Simulation summary

Ni on Si's site in 3C-SiC (F-43m) was studied in HSE06 hybrid DFT, where its Ni–C nearest-neighbour bond length for charge -1 equals 1.98 angstrom and its distance of the Ni atom from the lattice site, charge -1 equals 0.00 angstrom.
the aqueous reaction CH3C(O)OOH + GeH(GeH3)2(SiH3) → CH3COOH + GeH(GeH3)2(OSiH3) (undissociated molecules at 1 mol/L in pure water, no explicit solvent) was studied in ωB97M-V/C-PCM//B3LYP-D4 (remark: checked against only a few measurements), where its change in Gibbs energy on reaction at 25 °C equals -412.5 kJ mol⁻¹.